## a-InZnO (In:Zn = 5:1), O atom (bonded to 1 In and 2 Zn; 3.39 Å from the defect) at an O vacancy (charge +2; the missing O was bonded to 1 In and 2 Zn; nearest metals In at 2.4 Å, Zn at 2.4 Å, Zn at 2.7 Å, In at 3.6 Å and In at 3.7 Å)
r2SCAN meta-GGA results
remark: not checked against measurements; a learned potential made the glass; without the cell's charged background, about 0.2 eV higher per unit of positive charge; with the core hole its sign may differ
initial-state contribution to the O 1s binding energy shift from the average over O atoms in the defect-free film: -0.10 eV
initial-state ΔBE(O 1s) vs. the same atom without the defect: 0.34 eV

## monoclinic hafnium oxide, defect pair of an interstitial hydrogen atom and an interstitial fluorine atom (H(i)–F(i)), charge -1, spin 1/2, about C1 symmetry, nucleus: F with 3 Hf at 2.10 to 2.49 Å and 2 O at 2.25 Å, part of the defect, 3.45 Å from the atom with the most spin
HSE06 hybrid DFT results
remark: this charge is never the stable one
local spin population from Voronoi analysis: 0.003 electrons
Np↑ − Np↓ in the atom's PAW sphere: 0.001 electrons

## dissociation of adsorbed TiI4 into adsorbed TiI3 and I on the Si/Ti-terminated Ti5Si3(0001) surface
harmonic transition-state theory on optB88-vdW//rev-vdW-DF2 results
remark: the same calculation in rev-vdW-DF2 missed its lab check on barriers; its magnetic state may differ from rev-vdW-DF2's; the program warned about an electronic state; the barrier may be far too high, as the path may not begin at the reactant's lowest pose; it probably has a faster way to split
log10(kf/s⁻¹) at 200 °C: 4.7
log10(kf/s⁻¹) at 300 °C: 6.0
log10(kf/s⁻¹) at 400 °C: 7.0

## Al3Li (Pm-3m), Al on Li's site
r2SCAN meta-GGA results
defect relaxation volume (216-site supercell): 0.6 Å3
distance from the point-defect atom to the closest aluminum atom: 2.83 angstrom
Q_Bader(Al), defect atom: 0.15 e

## the gas-phase reaction Si(OCH3)3(CH2CH2CH3) + C6H5OH → Si(OCH3)2(OC6H5)(CH2CH2CH3) + CH3OH, second reactant: a molecular model of a phenolic hydroxyl; surface modeled: an oxidised carbon mask, or a resist
ωB97X-D3(BJ) results
Si–O internuclear separation for the new bond in the first-listed product: 1.66 angstrom
MBO(Si–O) for the new bond in the first product: 1.07
net atomic charge of Si in the first product by Hirshfeld partitioning: 0.52 e
H–O internuclear separation for the new bond in the second-listed product: 0.96 angstrom
MBO of the newly formed H–O bond in product 2: 0.98

## first intermediate in the aqueous cleavage of the Si-O bond of Si(OSiH3)2(NH2)-OSiH3 (a cluster model of silicon oxynitride) by HF with H3O⁺, 3 further explicit waters, etchant at 1 mol/L, its parts already together, associative path; at this point: adduct
B3LYP-D4/C-PCM results
Si–O(leaving group) distance: 1.668 angstrom
Si-F bond length (entering group): 1.725 angstrom
entering group–reaction centre–leaving group bond angle: 91 °

## gas-phase dissociation SiMe2(NHMe) → SiMe(NHMe) + CH3
B2GP-PLYP-D3(BJ)//ωB97X-D3(BJ) results
remark: not checked against measurements
dissociation energy at 0 K: 1.99 eV

## gas-phase ion-pair formation e⁻ + ZnCpMe → ZnMe⁺ + Cp⁻ + e⁻
B2GP-PLYP-D3(BJ)//ωB97X-D3(BJ) results
remark: not checked against measurements
thermochemical onset at 0 K: 8.49 eV

## reaction O2* → 2 O* on Al-terminated RuAl(100) precovered with 16.7 O per nm², simulation cell of 1.07 nm² in the surface plane
rev-vdW-DF2 results
remark: this method missed its lab check on clean surfaces' barriers; the layer has a lower arrangement that the search missed; the barrier may be too high, as the path starts above the reactants' lowest state; the surface itself rearranges; counts from the reactant's rearranged layer; the top may be too high, as its layer is in a higher form than the reactant's; no saddle was found on the path; the clean surface's value is doubtful
E_top − E_top(clean surface) for the proposed reaction path, both vs. gas phase: 1.02 eV

## O vacancy holding two H in amorphous In-Ga-Zn oxide (In:Ga:Zn = 1:1:4), Fermi level at Ec, μ referenced to ½E[O2] and ½E[H2]
DD-PBE0 results
remark: a learned potential made the glass; not checked against measurements
formation energy standard deviation among defect sites, charge +2: 0.33 eV
formation energy standard deviation among defect sites, charge 0: 0.42 eV

## polar orthorhombic Hf0.5Zr0.5O2 (space group 29) with cation-site Er at 6.25% and compensating O vacancies on 1.56% of the O sublattice, (111)-oriented film at 0% biaxial strain, single Hf15Zr15Er2O63 special quasirandom structure
r2SCAN+rVV10 results
mass density: 8.259 g/cm3
effective frequency of the polar lattice vibrations: 303 cm-1

## β-silicon nitride, manganese substituting for silicon (Mn(Si)), charge 0, spin 3/2, about Cs symmetry, nucleus: Mn with 4 N at 1.80 to 1.85 Å, part of the defect and with the most spin
DD-PBE0 on HSE06 geometries results
local spin population from Voronoi analysis: 2.804 electrons

## α-cristobalite SiO2(101) surface with 4.9 single silanol groups per nm², surface O atom (bonded to Si, and to Si of the adsorbate; 0.4 Å below the adsorbate-free surface's top heavy atom) beside the adsorbed product of the step O-H* + SiPh(OMe)3 → O-Si(OMe)3* + C6H6, surface concentration Γ = 0.61 nm⁻²
r2SCAN ΔSCF on r2SCAN+rVV10 geometries results
remark: its lab check passed, but had no case like this; the product may have lower forms
EB(O 1s) (adsorbate-free surface E_vac = 0, calibrated to one experimental line): 538.20 eV
ΔBE(O 1s) vs. the substrate peak: 0.23 eV
initial-state O 1s chemical shift referenced to the substrate signal: 0.20 eV
final-state term of ΔEB(O 1s) relative to the substrate peak: 0.03 eV

## H-terminated Si(100)-(2×1) (one H per dimer atom) after addition of 1.7 HCl per nm², recoil ejection of Cl from the surface, one trajectory with 4.899 eV imparted along the outward normal to the topmost atom, Cl, held to the surface by 1 Cl-Si bond, 1.18 nm² surface cell at 0 K
r2SCAN molecular dynamics results
rise in potential energy 10.28 fs into the simulation: 0.91 eV
rise in potential energy 22.79 fs into the simulation: 2.08 eV
rise in potential energy 38.19 fs into the simulation: 3.09 eV
rise in potential energy 55.79 fs into the simulation: 3.75 eV
rise in potential energy 79.99 fs into the simulation: 4.02 eV
rise in potential energy 108.59 fs into the simulation: 4.08 eV

## a-InGaO (In:Ga = 1:1), O atom (bonded to 1 In and 2 Ga; 2.83 Å from the defect) at interstitial H (charge +1; as a hydroxyl; nearest metals In at 2.7 Å, Ga at 2.7 Å, In at 2.7 Å, Ga at 2.8 Å and In at 2.9 Å)
r2SCAN meta-GGA results
remark: not checked against measurements; a learned potential made the glass; includes a lasting rearrangement of the glass; without the cell's charged background, about 0.2 eV higher per unit of positive charge; with the core hole its sign may differ
initial-state contribution to the O 1s binding energy shift from the average over O atoms in the defect-free film: 0.46 eV
initial-state ΔBE(O 1s) vs. the same atom without the defect: 0.03 eV

## CH3NH2* → CH2NH2* + H* on Mo(321)
optB88-vdW//rev-vdW-DF2 results
remark: not checked against measurements
ΔEr (each adsorbed species calculated separately): -0.65 eV